Calculated properties

ordered Mg0.75Zn0.25O (Pmmm); HSE06@PBE; calculated minimum direct energy gap 5.419 eV